Simulation summary

formula & space group & theory & theoretical difference between the lowest direct gap and the fundamental band gap in mBJ [eV] \\
\hline
HBO$_{2}$ & Cc, no. 9 & mBJ & 0.35 \\
Lu2CdTe4 & Fd-3m & mBJ & 0.00 \\
Li$_{2}$VO$_{2}$N & Cmcm, no. 63 & mBJ & 0.18 \\
CeCd2O2F4 & P-3m1 & mBJ & 0.07 \\
LiClF$_{2}$ & C2, no. 5 & mBJ & 0.05 \\
Hg$_{2}$GaTe$_{3}$I & P1, no. 1 & mBJ & 0.00 \\
Li2CdSnTe4 & I-4 & mBJ & 0.15 \\
Cs$_{2}$AlH$_{5}$ & P4/mmm, no. 123 & mBJ & 0.32 \\
Bi2OS2 & P4/nmm & mBJ & 0.00 \\